DFT results

- In6Te3Se2S in Cm: r2SCAN (remark: doubtful: it includes the strain energy of another functional's geometry) energy of mixing from In6Se5S and In6Te5S in the Cm structure 6.384 meV/atom
- In6Te4SeS in Cm: PBEsol+D3(BJ) (remark: doubtful: it includes the strain energy of another functional's geometry) energy of mixing from In6Se5S and In6Te5S in the Cm structure 7.456 meV/atom